* Nd₂Cu₂O₅ (space group No. 55): DFT-r2SCAN volumetric mass density 7.65 g/cc, ΔE vs. competing phases 33 meV per atom
* Ba₄Cu₂S₃ (space group No. 164): DFT-PBEsol volumetric mass density 4.91 g/cc, Fermi-level density of states 0.25 per eV per atom